Simulation summary

Q: What does DFT (PBEsol) give for grain boundary diffusion of Zr along the Σ5 (210)[001] symmetric tilt grain boundary in fcc Cu (remark: the same calculation in r2SCAN missed its lab check; may depend on the cell's width)?
A: The migration barrier of the pair of substitutional Zr and a vacancy on Cu sites (along [1-20]) is 2.12 eV and the migration barrier of the Zr interstitial or interstitialcy (along [001]) is 1.47 eV.